CrAgTeF₂ in P4/mmm, spin-parallel state; WC; magnetization M: 0.66 Bohr magnetons per atom